DFT results

crystal  system  functional  remark  result
Ga vacancy near the pseudomorphic In0.5Ga0.5As/InP(001) interface  8.1 Å into the In0.5Ga0.5As from interface 1, at a site bonded to 4 As  hybrid DFT (HSE06)  one site in one model; one charge is only metastable; the defect moves or rebonds away from this site; a broken-symmetry spin state; this method missed its lab check  E(0/-1) − E_V, with E_V of In0.5Ga0.5As 0.58 eV; trap level (0/-1) below E_C of In0.5Ga0.5As -0.06 eV; E(0/-1) − E_V, with E_V of InP 1.04 eV; trap level (0/-1) below E_C of InP 0.28 eV
In vacancy close to the interface between Al2O3 and the cation-terminated (001) surface of In0.5Ga0.5As  0.3 Å into the In0.5Ga0.5As from interface 2, the lower cation-terminated (001) face of In0.5Ga0.5As against Al2O3, at a site bonded to 2 As + 3 O  DFT (r2SCAN)  one site in one model; one charge is only metastable; includes a wider rearrangement of the stack; the same calculation in HSE06 missed its lab check  E(-2/-3) − E_V, with E_V of In0.5Ga0.5As 0.57 eV
missing arsenic atom near the interface of In0.5Al0.5As coherently grown on In0.5Ga0.5As(001)  2.2 Å into the In0.5Al0.5As from interface 1, at a site bonded to 2 Al + 2 In  HISS  one site in one model; a metastable level in HSE06; the same calculation in HSE06 missed its lab check  E(+3/+2) − E_V, with E_V of In0.5Ga0.5As 0.13 eV